Computed values

Compound, System, Method, Length of the Sn–O bond to the leaving group [angstrom], Imaginary frequency (absolute value) [cm^-1]
transition state for hydrolysis of the Sn-O bond of the Sn(OH)F₂-OSn(OH)₃ cluster model of SnO₂ in water, "3 further explicit waters, in pure water, hydrolysis; at this point: Sn-O breaks", B3LYP-D4/C-PCM, 3.107, 60